DFT results

With GGA-PBEsol, we obtain for LaY3N4 [Cmmm] (remark: doubtful: the gap is so narrow that the bands may be crossed or inverted) a theoretical smallest valence-to-conduction band gap at the same k-point of 0.063 eV.
With PBEsol+U, we obtain for rhombohedral BaTiO3 [R3m, No. 160] a theoretical band gap of 2.22 eV. Experiment gives BaTiO3 (P4mm) a band gap of 3.1 eV (single crystal).
With PET-OMat-S (machine-learned potential), we obtain for monoclinic ordered W0.5Mo0.5O3 [P21, No. 4] (+3.38% shear strain between [100] and [010]) a total energy per atom referenced to zero strain of 2.771 meV per atom and a shear stress τ of 1.849 GPa.
Calculations on orthorhombic SrPbZr2O6 [Pmm2, No. 25] with GGA-PBE (remark: doubtful) yield an electron effective mass of 1.26 m_0.